Simulation summary

Crystal; Symmetry; System; Method; Result
strontium magnesium aluminum nitride (SrMg2Al2N4); P4/m; -; HSE06; calculated E_gap 3.67 eV
PbSn2PoTe2; Pnma; -; r²SCAN+rVV10; net magnetization 0.00 Bohr magnetons per atom
intermetallic La6YCd; Fm-3m; -; GGA-PBEsol; bulk modulus 35 GPa
LiNbO2; R3m; -; r²SCAN; bulk modulus 162 GPa
Mo8O15N; P1; -; r²SCAN; bulk modulus 277 GPa
strontium indium gallium arsenide (Sr3In4Ga2As6); C2/c; (001) facet; r²SCAN; vacuum work function 4.41 eV
NiCo2P2O8; P21/c; temperature: 300; Boltzmann equation in PET-OMat, on a structure that the potential relaxed and DFT didn't; "average phonon thermal conductivity at room temperature from Boltzmann transport with an ML potential 4.10 W/(m·K); largest eigenvalue of the κl tensor at room temperature (MLIP + BTE) 5.11 W/(m·K); smallest principal value of the MLIP-based BTE lattice thermal conductivity tensor at room temperature 2.99 W/(m·K); ratio of largest to smallest principal lattice thermal conductivity at room temperature from the phonon Boltzmann equation with a machine-learnt potential 1.71; MLIP-BTE average κ_lat at room temperature with no isotope scattering 4.11 W/(m·K); mean relative phonon linewidth at room temperature (BTE, machine-learning potential) 2.31 %"
cubic antiperovskite Ni3ZnN; -; spin-orbit: if heavy; r²SCAN; "ω_log (r2SCAN, with any SOC correction) 15.1 meV; clean-limit λL (r2SCAN, SOC-corrected where applicable) 75 nm; coherence length ξ of the defect-free superconductor from r2SCAN, with any correction for spin-orbit interaction 22 nm; spread of the SC gap Δ(k) over the FS (r2SCAN, incl. any SOC correction) 83 %; product λ⟨ω²⟩ of EPC constant and mean square phonon frequency in r2SCAN, with any SOC correction 490 meV²"
PbSn2TeSe2; Pnma; -; r²SCAN+rVV10; bulk modulus 27 GPa
yttrium bismuth oxide (YBiO3); R3c; (10-10) facet; r²SCAN; surface energy σ 0.95 J m-2
intermetallic Hf2TiIr3Zn3; Cmcm; (130) facet; r²SCAN; surface energy σ 1.76 J m-2
calcite-type aluminium orthoborate; -; temperature: 300; Boltzmann equation in the hybrid HSE06; "HSE06-BTE ⟨κl⟩ at room temperature 42.17 W/(m·K); smallest eigenvalue of κ_lat (HSE06, phonon BTE, T = 300 K) 40.58 W/(m·K); highest-to-lowest directional ratio of lattice thermal conductivity κl at room temperature obtained by solving the BTE with HSE06 1.06; mean relative phonon linewidth at room temperature (BTE, HSE06) 0.56 %; off-diagonal share of the lattice thermal conductivity at room temperature in an HSE06 BTE calculation 1.09 %"